Computed values

[HSE06 hybrid DFT] Ag2SiP2 (I-42d, tetragonal): calculated minimum direct energy gap = 0.57 eV